Crystal, Space group, Method, Remark, Energy of mixing from Mg3Sn and Mg3Al in the P63/mmc structure [meV/atom]
Mg6AlSn, P-6m2, DFT (PBE), doubtful, 1.801